Calculated properties

| crystal | system | method | remark | result |
|---|---|---|---|---|
| SiH2I adsorbed on Si-terminated C54-TiSi2(111) precovered with 4.4 CH3CH(CH3)O per nm² | 1.36 nm² cell | rev-vdW-DF2 | the surface itself rearranges; the layer rearranges into a higher form than its reference, and a lower one may exist; the layer has a lower arrangement that the search missed; the search may have missed a lower arrangement of the layer | nearest-neighbour distance from adsorbate Si to surface Si 2.31 Å; shortest Si-Ti distance (adsorbate Si, surface Ti) 2.76 Å; shortest H-Ti distance (adsorbate H, surface Ti) 1.98 Å; r_max(Si–H), adsorbate-internal bonds 1.57 Å; Si–I bond distance in the adsorbate 2.55 Å |
| adsorbed SiH2I on the Si-terminated tetragonal-phase WSi2(112) slab with a preadsorbed CO coverage of 9.6 nm⁻² | surface cell area 1.24 nm² | rev-vdW-DF2 | the surface itself rearranges; the layer rearranges into a lower form than its reference; an adsorbed state may be short-lived; the layer has a lower arrangement that the search missed; the search may have missed a lower arrangement of the layer; may include a further rebuilding of the surface; the layer is metastable | nearest-neighbour distance from adsorbate Si to surface Si 2.36 Å; Si–H bond distance in the adsorbate 1.49 Å; Si–I bond distance in the adsorbate 2.46 Å |
| SiHBr on the Sc/Si-terminated ScSi(010) surface (c < a < b setting) | - | rev-vdW-DF2 | some starts fell apart, so it may be short-lived | nearest-neighbour distance from adsorbate Si to surface Si 2.48 Å; shortest Si-Sc distance (adsorbate Si, surface Sc) 2.88 Å; Si–H bond distance in the adsorbate 1.61 Å; Si–Br bond distance in the adsorbate 2.39 Å |
| SiH3SiH2SiH2 adsorbed on Si-terminated TaSi2(10-12) precovered with 6.5 I per nm² | 1.53 nm² cell | rev-vdW-DF2 | an adsorbed state may be short-lived; the search may have missed a lower arrangement of the layer | nearest-neighbour distance from adsorbate Si to surface Si 2.23 Å; shortest Si-Ta distance (adsorbate Si, surface Ta) 2.89 Å; shortest H-Ta distance (adsorbate H, surface Ta) 1.91 Å; r_max(Si–H), adsorbate-internal bonds 1.60 Å; longest intra-adsorbate Si-Si bond length 2.38 Å |
| SiF3 adsorbed on Si-terminated MnP-type RhSi(011) (axes b < a < c) precovered with 15.2 Si per nm² | surface cell area 1.58 nm² | rev-vdW-DF2 | - | nearest-neighbour distance from adsorbate Si to surface Si 2.34 Å; F–Si bond distance in the adsorbate 1.60 Å |
| SiCl3 adsorbed on Si-terminated Mo3Si(110) precovered with 14.8 F per nm² | 1.35 nm² cell | rev-vdW-DF2 | the surface itself rearranges; the layer rearranges into a higher form than its reference, and a lower one may exist; the layer has a lower arrangement that the search missed; may include a further rebuilding of the surface | nearest-neighbour distance from adsorbate Si to surface Si 2.41 Å; shortest Cl-Mo distance (adsorbate Cl, surface Mo) 2.57 Å; r_max(Cl–Si), adsorbate-internal bonds 2.21 Å |
| SiHI2 on Si-precovered (14.4 Si/nm²) Ru/Si-terminated CsCl-type RuSi(110) | surface cell area 0.97 nm² | rev-vdW-DF2 | - | nearest-neighbour distance from adsorbate Si to surface Si 2.34 Å; I–Si bond distance in the adsorbate 2.49 Å; Si–H bond distance in the adsorbate 1.50 Å |